DFT results

DFT-HSE06 predicts that Bi2InO4Cl (space group P4/mmm, #123) has a theoretical band gap of 2.56 eV.

DFT-r2SCAN gives La3Cu4Au2 (space group C2/m, #12) an absorption of a small sphere in water (400 to 700 nm) of 28 μm²/μm³ and an absorption of a small sphere in water (700 to 1350 nm) of 3.3 μm²/μm³.

DFT-r2SCAN predicts that Na2Tl (space group C2221) has a resistivity times mean free path along worst axis of 195 ×10⁻¹⁶ Ω m².

r²SCAN+rVV10 gives ScSe5 (space group Cmcm, #63) a bulk modulus of 29 GPa.

DFT-HSE06 gives CeAsO4 (space group I41/amd, #141) a sizes of the largest moments within atomic spheres (Ce) of 0.95 μB.

DFT-r2SCAN predicts that MgZnIn2F6 (space group Fm-3m) has a formation energy of -2.59 eV per atom.

r²SCAN+rVV10 predicts that TaNbS4 (space group P-6m2, #187) has a width of hyperbolic range of 0.20 eV and a mean interband ε2 from 800 to 2500 nm of 1.6.

r²SCAN+U gives Tl2FeHfO6 (space group R3, #146) a mean Bader charge (Tl) of 1.37 e, a mean Bader charge (Fe) of 1.94 e, a mean Bader charge (Hf) of 2.70 e and a mean Bader charge (O) of -1.23 e.

r²SCAN+rVV10 gives CrSnTe4 (space group Imma, #74) a states at the Fermi level of 0.42 per eV per atom.

DFT-r2SCAN predicts that Ca6BiO8 (space group Fm-3m, #225) has a permittivity at 633 nm (ε1) of 3.7 and a permittivity at 633 nm (ε2) of 0.03.

r²SCAN+rVV10 predicts that LaY2Te3 (space group Immm, #71) has a width of hyperbolic range of 0.00 eV and a mean interband ε2 from 800 to 2500 nm of 11.

DFT-r2SCAN gives Ca2Rh3CuAs4 (space group P-4m2, #115) a mean Bader basin volume (Ca) of 13.6 Å³, a mean Bader basin volume (Rh) of 19.7 Å³, a mean Bader basin volume (Cu) of 14.4 Å³ and a mean Bader basin volume (As) of 19.9 Å³.

DFT-r2SCAN predicts that TaVCo2Ge2 (space group Pm, #6) has a volume of 14.4 Å³ per atom.

DFT-r2SCAN predicts that AgRhS2 (space group R3m, #160) has a hole mass (in the ab plane) of 1.6 m_e and a hole mass (along c) of 1.5 m_e.

DFT-r2SCAN predicts that Ba5Sr24 (space group R3m, #160) has a spin polarisation at Fermi level of 2 %.

DFT-r2SCAN predicts that La3AuIn3Ge2 (space group P-62m, #189) has a field gradient Vzz (La) of 3.70 ×10²¹ V/m², a field gradient's asymmetry (La) of 0.41, a quadrupole coupling size (La) of 18.4 MHz, a highest NQR line (La) of 3.89 MHz, a field gradient Vzz (In) of -6.54 ×10²¹ V/m² and a field gradient's asymmetry (In) of 0.63.